Ta2W3Ge2Si8 in Fmm2, +2% biaxial strain in the (001) plane | optB88-vdW | density of states within about 0.4 eV of the Fermi energy: 0.261 states/eV per atom
Cu2GaO4Sc in P-3m1 | DFT (LDA) | CBM effective mass: 0.47 m_0
YSc2InN4 in R-3m, -3.6% uniaxial strain along [0001], other dimensions held | hybrid DFT (HSE06) | calculated minimum direct band gap: 2.722 eV
GaInPSb in P3m1, (0001) biaxial strain, ε = +2% | DFT-PBE | out-of-plane strain normal to (0001): -0.883 %
NbTi7 in Im-3m | DFT-PBEsol | density of states within about 0.2 eV of the Fermi energy: 2.163 states/eV per atom
Co4TiW in F-43m | SCAN | net spin moment: 1.07 μB/atom
FIn2Sb, two-dimensional crystal | vdW-DF-C09 (remark: doubtful) | E_vac − E_VBM: 3.90 eV
Cd4HfSnO8 in P2/m, -0.5% biaxial strain in the (010) plane | MACE-MPA-0 (machine-learned potential) | strain energy per atom: 0.535 meV atom⁻¹ | average in-plane normal stress (+ tensile, − compressive): -1.295 GPa